DFT results

ordered WTe0.25S1.75 (R3m), (0001) facet | r2SCAN+D4 | surface energy 0.16 J/m²
La6(OH)2As5 (R-3m), (0001) surface | r2SCAN+D4 | surface energy 0.14 J/m²
IrBaSb2 (Cmcm), (010) facet | r2SCAN+rVV10 | surface energy 0.77 J/m²
Mn2Co3Ga (P-3m1), (0001) surface | r2SCAN | surface energy 2.45 J/m²